Calculated properties

With N12-SX, we obtain for trigonal Ba₅V₄O₁₅ (space group P3̄m1, no. 164) a computed band gap of 2.7 eV.
With GW (G₀W₀@PBEsol), we obtain for rhombohedral Al₂B₃N₅ (space group R3m, no. 160) a computed band gap of 4.0 eV.
Calculations on orthorhombic InGa₂P₂Sb (space group Imm2, no. 44) (uniaxial strain ∥ [010]: -2.25%) with DFT (LDA) yield a computed band gap of 0.2 eV.
With evGW@r²SCAN, we obtain for tetragonal ordered In₀.₂₅Ga₀.₅Al₀.₂₅Sb (space group I4̄, no. 82) a computed band gap of 1.2 eV.